DFT results

| Formula | Symmetry | Case | Method | Remark | Result | measured |
|---|---|---|---|---|---|---|
| Ti2MoTc2Co | P-3m1 | - | r2SCAN | - | net spin moment 0.2 μ_B/atom | - |
| LiIn5Se4S4 | F-43m | - | HSE06 with spin-orbit coupling | - | ΔEg (smallest vertical gap minus band gap, HSE06 with SOC) 0.03 eV; Eg(HSE06) − Eg(HSE06+SOC) 0.06 eV | - |
| Nd15Al16O48 | R32 | - | r2SCAN | - | volumetric mass density 6.59 g cm⁻³; decomposition energy ΔEd (compound minus competing phases) 49 meV/atom; DOS at the Fermi level 0.17 per eV per atom | - |
| (110) cubic BaF2 surface | - | - | r2SCAN | - | specific surface energy 0.5 J/m^2 | BaF2 (Fm-3m): surface energy = 0.28 J/m² (experimental) |
| W3TaCsSe2S6 | P63/mmc | - | r²SCAN+rVV10 | - | modulus of elasticity in shear 23 GPa; Young's modulus 59 GPa | - |
| (411) Pb4IrCa12 surface | Im-3m | - | r2SCAN | perhaps lowered by a distortion | specific surface energy 0.6 J/m^2 | - |
| BeGa2SiN4 | I-42m | (102) surface | r2SCAN | - | ionization energy 5.5 eV | - |
| Nb7LiO12 | P21/c | neutral oxygen vacancy (V(O)), O-rich conditions | r2SCAN | - | ΔEf 3.8 eV | - |